First-principles data

formula  space group  case  method  remark  result
m-O2Zr  -  substitutional Au on the Zr site, N↑ − N↓ equivalent to 1 μB at q = -2 and 0 μB at q = -3, higher-lying local minimum at q = -3  HSE06 + one-dimensional multiphonon theory  depends on where the coupling is taken; such values missed their lab check badly, and real capture can be far faster  direct MPE electron capture cross section at 300 K (initial charge -2) 7.6e-18 cm²; direct MPE electron capture cross section at 150 K (initial charge -2) 5.1e-19 cm²; direct MPE electron capture cross section at 450 K (initial charge -2) 2.7e-17 cm²; electron capture coefficient Cn at 300 K by direct multiphonon capture, initial charge state -2 5.1e-11 cm³/s; Ea of the electron capture cross section around 300 K, defect initially in charge state -2 0.09 eV
α-GaN  -  interstitial F complexed with substitutional P on the N site, N↑ − N↓ equivalent to 0 μB at q = +3 and 1 μB at q = +2, higher-lying local minimum at q = +2  r2SCAN + one-dimensional multiphonon theory with HSE06 coupling  it has rearranged away from the named sites; one charge is never the lowest (negative U); from an extrapolated curve; near or past the s-wave limit, so it only shows fast capture; such values missed their lab check badly, and real capture can be far faster  direct MPE electron capture cross section at 300 K (initial charge +3) 1.8e-12 cm²
wurtzite OZn  -  interstitial H complexed with substitutional Si on the Zn site, total magnetic moment 1 μB for q = +2 and 0 μB for q = +1  HISS + one-dimensional multiphonon theory with HSE06 coupling  one charge is never the lowest (negative U); the pair isn't bound at some charges; near or past the s-wave limit, so it only shows fast capture; such values missed their lab check badly, and real capture can be far faster  direct MPE electron capture cross section at 300 K (initial charge +2) 4.7e-12 cm²
HfO4Zr  No. 7  O vacancy complexed with substitutional Y on the Zr site, O position, neighbour shell 1 Hf + 2 Zr averaging 2.11 Å, spin moment 1 μB at q = -2, 0 μB at q = -3  HSE06 + one-dimensional multiphonon theory  one charge is never the lowest (negative U); the pair isn't bound at some charges; such values missed their lab check badly, and real capture can be far faster  direct MPE electron capture cross section at 300 K (initial charge -2) 1.5e-18 cm²; direct MPE electron capture cross section at 150 K (initial charge -2) 7.9e-20 cm²; direct MPE electron capture cross section at 450 K (initial charge -2) 5.9e-18 cm²; electron capture coefficient Cn at 300 K by direct multiphonon capture, initial charge state -2 1.3e-11 cm³/s; Ea of the electron capture cross section around 300 K, defect initially in charge state -2 0.10 eV
rutile TiO2  P42/mnm  Ru on Ti's site, net spin 1 μB at charge -1 and 0 μB at charge -2  HSE06 + one-dimensional multiphonon theory  depends on the cell's size; other routes probably dominate; such values missed their lab check badly, and real capture can be far faster  direct MPE electron capture cross section at 300 K (initial charge -1) 1.7e-18 cm²; direct MPE electron capture cross section at 150 K (initial charge -1) 2.2e-18 cm²; direct MPE electron capture cross section at 450 K (initial charge -1) 1.5e-18 cm²; electron capture coefficient Cn at 300 K by direct multiphonon capture, initial charge state -1 2.2e-11 cm³/s; Ea of the electron capture cross section around 300 K, defect initially in charge state -1 -0.01 eV
β-N4Si3  No. 176  N vacancy complexed with substitutional Ti on the Si site, N site type: 3 × Si at mean 1.73 Å, spin polarization 0 μB at q = +3 and 1 μB at q = +2, metastable minimum used for q = +2  HSE06 + one-dimensional multiphonon theory  it has rearranged away from the named sites; one charge is never the lowest (negative U); the repulsion is overstated; such values missed their lab check badly, and real capture can be far faster  direct nonradiative multiphonon hole capture cross section at T = 300 K, initial charge state +2 2.8e-24 cm²; direct nonradiative multiphonon hole capture cross section at T = 450 K, initial charge state +2 3.4e-23 cm²; hole capture coefficient Cp at 300 K by direct multiphonon capture, initial charge state +2 3.3e-17 cm³/s; activation energy of the hole capture cross section near 300 K for charge state +2 0.17 eV
α-Al2O3  -  substitutional As on the Al site, total magnetic moment 0 μB for q = +2 and 1 μB for q = +1  r2SCAN + one-dimensional multiphonon theory with HSE06 coupling  one charge is never the lowest (negative U); from an extrapolated curve; other routes probably dominate; such values missed their lab check badly, and real capture can be far faster  direct MPE electron capture cross section at 300 K (initial charge +2) 6.7e-17 cm²
4H-CSi  -  Si vacancy complexed with a C-on-Si antisite defect, Si_h–Si_k site pair, M(q = -2) = 2 μ_B, M(q = -3) = 1 μ_B  HSE06 + one-dimensional multiphonon theory  the spin is unsure; from an extrapolated curve; such values missed their lab check badly, and real capture can be far faster  direct MPE electron capture cross section at 300 K (initial charge -2) 1.8e-20 cm²; direct MPE electron capture cross section at 150 K (initial charge -2) 1.7e-21 cm²; direct MPE electron capture cross section at 450 K (initial charge -2) 5.1e-20 cm²; electron capture coefficient Cn at 300 K by direct multiphonon capture, initial charge state -2 3.5e-13 cm³/s; Ea of the electron capture cross section around 300 K, defect initially in charge state -2 0.07 eV